Calculated properties

Cu5 Ni1 (C2/m, monoclinic), (100) surface plane, t_film = 8.2 Å | r2SCAN | work function: 4.86 eV
dicobalt boride (I4/mcm, tetragonal), (101) surface plane, t_film = 6.4 Å | PBEsol | work function: 4.82 eV
Al3 Lu1 (P6₃/mmc, hexagonal), (0001) surface plane, t_film = 9.2 Å | LDA | work function: 4.17 eV
Nb₂CSb MAX phase (P6₃/mmc, hexagonal), (11-20) surface plane, t_film = 6.6 Å | r2SCAN+SOC | work function: 4.08 eV
S4 Ta1 Zr1 (P2/m, monoclinic), 2D form, 2-layer slab | PBE+D3(BJ) | work function: 5.23 eV
Bi1 Mg1 (P-6m2, hexagonal), (11-20) surface plane, t_film = 5.5 Å | LDA | work function: 2.92 eV
Ge1 Pt1 Zr1 (F-43m, cubic), (110) surface plane, t_film = 6.5 Å | PBE | work function: 4.03 eV
C3 Ti2 V1 (Immm, orthorhombic), (001) surface plane, t_film = 4.5 Å | PBEsol | work function: 3.84 eV
cobalt aluminide (R-3m, rhombohedral), (10-10) surface plane, t_film = 6.2 Å | PBE | work function: 4.28 eV
Ag1 Au5 (C2/m, monoclinic), (110) surface plane, t_film = 10.9 Å | r2SCAN | work function: 4.83 eV
NiAl2 (Immm), (001) surface, 12.0 Å film | LDA | work function: 4.02 eV
C1 Hg1 Se1 Si1 (R3m, rhombohedral), 2D form, 3-layer slab | PBE+D3(BJ) (remark: doubtful) | work function: 3.99 eV
WMoN2 (Imm2), (100) surface, 4.3 Å film | LDA | work function: 4.25 eV
Hf1 N3 Ti2 (P-3m1, trigonal), (10-10) surface plane, t_film = 5.3 Å | PBEsol | work function: 4.13 eV
N6 Sc5 Y1 (C2/m, monoclinic), (100) surface plane, t_film = 14.6 Å | PBEsol | work function: 3.32 eV
tantalum digermanide, (0001)-oriented slab, approximately 11 Å thick, with Al on the outermost Ge sites | PBEsol | work function: 4.20 eV
S2 Se2 Ta1 W1 (Pm, monoclinic), 2D form, 2-layer slab | PBE (remark: doubtful) | work function: 5.49 eV
C2 Nb1 Ta1 (C2/m, monoclinic), (100) surface plane, t_film = 15.7 Å | PBE | work function: 3.62 eV
C1 Hf1 N2 Ti2 (I4/mmm, tetragonal), (110) surface plane, t_film = 6.6 Å | PBE | work function: 3.02 eV
CsCl-type HfRu, (110) surface plane, t_film = 4.5 Å | PBE | work function: 4.16 eV
copper(II) oxide (P4₂/mmc, tetragonal), (101) surface plane, t_film = 5.1 Å | PW91 | work function: 5.82 eV; vs experimental value: CuO (C2/c): work function = 5.34 eV (photoemission)
Mo1 Rh1 (P-6m2, hexagonal), (11-20) surface plane, t_film = 5.5 Å | PBE | work function: 4.44 eV
tantalum hemicarbide, (10-10)-oriented slab, approximately 11 Å thick, with W on the outermost Ta sites | rev-vdW-DF2 | work function: 4.27 eV
Ba1 Li2 Si1 (Pmmn, orthorhombic), (100) surface plane, t_film = 7.0 Å | PBE (remark: doubtful) | work function: 3.12 eV